Within PBEsol (partly with r2SCAN force constants) + T-matrix and Boltzmann transport, Rh on Si's site in zinc-blende GeSi (space group F-43m) (ordered model, neutral, 1 unpaired electron, 1e20 defects/cm³) (remark: the same calculation in r2SCAN missed its lab check; leaves out scattering by the defect's spin or reorientation; rough, as its electronic state depends on the k-points; the real, disordered material conducts heat much less well) is found to have an average phonon-defect scattering rate at 0.5 THz of 0.34 ns⁻¹, an average phonon-defect scattering rate at 1 THz of 14 ns⁻¹, an average phonon-defect scattering rate at 1.5 THz of 310 ns⁻¹, an average phonon-defect scattering rate at 2 THz of 140 ns⁻¹, an average phonon-defect scattering rate at 3 THz of 82 ns⁻¹ and an average phonon-defect scattering rate at 4 THz of 87 ns⁻¹.
the Ga_As defect near the Al2O3/In0.5Ga0.5As(001) interface with cation termination (site 8.0 Å inside In0.5Ga0.5As from interface 1, where the upper (001) face of In0.5Ga0.5As, terminated by cations, meets Al2O3, with 2 Ga and 2 In nearest neighbours) was studied in HSE (remark: one site in one model; shallow levels aren't counted), where its energetically favoured charge state with E_F at the top of the In0.5Ga0.5As valence band equals 0.00 e and its equilibrium charge state with E_F at the conduction band edge of In0.5Ga0.5As equals -1 e.
Within r²SCAN, an O atom (bonded to 1 In and 2 Ga at 1.83 to 2.31 Å) in a-In-Ga-O (cation ratio In:Ga = 2:1) (pristine, quenched model 4) (remark: such values missed their lab check; a learned potential made the glass) is found to have an oxygen-17 quadrupolar coupling C_Q of 5.15 MHz and an electric field gradient asymmetry parameter of 0.51.
Within HSE, Al on Si's site next to Al on Si's site in 4H-SiC (space group P63mc) (4H polytype, charge 0, spin 1, on the quasi-cubic site of Si and the quasi-cubic site of Si, about Cs symmetry, nucleus: Si with 4 C at 1.86 to 1.89 Å, 3.57 Å from the atom with the most spin, mean of 2 alike) (remark: the ground state is unsure; probably depends on the cell's size; the isotropic part lacks core polarization) is found to have a Fermi-contact hyperfine coupling a for silicon-29 of 8.51 MHz and an anisotropic HF interaction constant b for ²⁹Si (defined by A∥ = a + 2b) of -0.34 MHz.
the aqueous oxidation of the Si-Si bond of SiH(OSiH3)2-SiH3 (a cluster model of silicon's native oxide) by H2O2 with F⁻ (stepwise oxidation mechanism, with 3 additional explicit waters, etchant as a preformed complex at 1 M) was studied in LC-ωPBE-D3(BJ)/SMD//B3LYP-D4 (remark: this method missed its lab check), where its Gibbs free energy barrier at 25 °C (largest rise from the reactants or any preceding minimum) equals 98.5 kJ/mol and its log10 of the Eyring rate constant per bond (s⁻¹) at 25 °C and 1 M preassociated etchant equals -4.5.
The etch step *In + *OH + HF(g) + NH3(g) → *In-F + H2O(g) + NH3(g) (HF turning OH into H2O, with NH3 as the proton's relay) on hydroxylated c-In2O3(111) (bixbyite) with 3.4 bridging OH per nm² (1.78 nm² supercell) was studied in HSE06-D3(BJ)//r2SCAN+rVV10 (remark: the saddle covers only a later part of the step), where its calculated E_g of the thin slab at the TS, surface states included equals 2.71 eV.
Within PBEsol on r2SCAN geometries, Na on Nb's site in Nb4N3 (space group I4/mmm) (the lowest of the inequivalent sites) (remark: not checked against measurements) is found to have a heat of solution of sodium (references: bulk Na and bulk Nb) of 1.83 eV.
Within r2SCAN+rVV10, a gain peak (mostly the umbrella of CH3 bonded to Pt) in the infrared difference spectrum (after less before, reacting groups only, field normal to the surface, 20 cm-1 line width) of the step Pt(MeCp)Me3 → Pt(MeCp)Me2* + Me* on bare iridium (111) substrate (1.0 nm² supercell) (remark: not checked against measurements; other bonds also changed, which the equation doesn't show; the product may have lower forms) is found to have an IR intensity gain per cell, expressed as a single line of equal peak height of 7.7 km/mol.